When BaGeO3 (P6_3/mmc) is calculated with r²SCAN, the calculated smallest direct gap is 4.424 eV.
When Ga2InP3 (R3) is calculated with r²SCAN, the calculated smallest direct gap is 1.222 eV.